Computed values

Calculations on neutral V_Si (4-fold site) in IrPtSi2Y (P4/nmm) (40-atom host supercell, chemical potentials taken from the elemental phases) with GGA-PBEsol yield a formation energy of 1.61 eV.
With GGA-PBEsol, we obtain for neutral Bi_Rh in Au2Bi4Rh (C2/m) (28-atom host supercell, chemical potentials taken from the elemental phases) a formation energy of 1.64 eV.
With r2SCAN+D3(BJ), we obtain for neutral Li_i in Cl3CuRb (C2/c) (40-atom host supercell, chemical potentials taken from the elemental phases) (remark: doubtful: the cell, or its vacuum, may be too small for this result) a formation energy of -2.80 eV.
With DFT-LDA, we obtain for neutral V_Te (next to 2 Ti and 1 Zr) in Te4TiZr (P2/m) (24-atom host supercell, chemical potentials taken from the elemental phases) a formation energy of 2.14 eV.